{"compound": "a-InGaZnO₄ at a low density of 5.53 g/cm³", "system": "O atom (bonded to 1 In, 1 Ga and 1 Zn; 2.73 Å from the defect) at an O vacancy (charge +2; the missing O was bonded to 2 In, 1 Ga and 1 Zn; nearest metals Ga at 2.0 Å, Zn at 2.0 Å, In at 2.2 Å, In at 2.7 Å and In at 2.8 Å)", "method": "r2SCAN meta-GGA", "remark": "such values missed their lab check; a learned potential made the glass", "nuclear quadrupole coupling constant C_Q of ¹⁷O [MHz]": 5.30, "asymmetry parameter of the nuclear quadrupole interaction": 0.67}